formula, space group, functional, formation energy [eV/atom]
Fe2HfSi, "Cmcm, no. 63", r2SCAN, -0.4
Rb5Rh2O6, "C2/c, no. 15", r2SCAN, -1.2
Sc5ZrNi4, P4/mmm, r2SCAN, -0.4
Cs2LaBiS4, "P2/m, no. 10", r²SCAN+rVV10, -1.6
YCo4Sn2Ge4, I-42m, r2SCAN, -0.2
Sr2YCo2GaO7, "Ima2, no. 46", r²SCAN+U, -2.5
Cu3CoF8, "P1, no. 1", r²SCAN+U, -1.9
Ca2Pd4AgAs3, "P-4m2, no. 115", r2SCAN, -0.7
KPu2Br6, "P-31m, no. 162", r²SCAN+U, -2.0
Al3BC3, "P63/mmc, no. 194", r2SCAN, -0.2
CsLuCuSe3, "P21/m, no. 11", r²SCAN+rVV10, -1.4
Sc2Ga3Sn3, "Pmmm, no. 47", r2SCAN, -0.3
FeSbTe, "P2/m, no. 10", r2SCAN, 0.0
CsCO3, "P21/c, no. 14", r2SCAN, -1.5
Ti2Fe5GaB2, "P4/mbm, no. 127", r2SCAN, -0.3
C17H15BrO4, P-1, r²SCAN+rVV10, -0.2
CaInIrO6, "P-31c, no. 163", r2SCAN, -1.5
Ni3CuO, "Pm-3m, no. 221", r2SCAN, -0.2
Pd8AsP2, C2/m, r2SCAN, -0.4
SrCaYBiO6, "P222, no. 16", r2SCAN, -2.6
Ba8SrGa2, C2/m, r2SCAN, -0.2
Bi2CoPd3O8, "P-1, no. 2", r²SCAN+U, -1.1
Hf2MnFe, Fm-3m, r2SCAN, -0.1
Ca2PF, "Pmmn, no. 59", r2SCAN, -2.4